Computed values

Compound; System; Method; Remark; Mean high-frequency relative permittivity; Mean long-wavelength refractive index
delafossite CuRhO2; (0001) in-plane biaxial strain of +1.5%; PBEsol; doubtful; 11.82; 3.439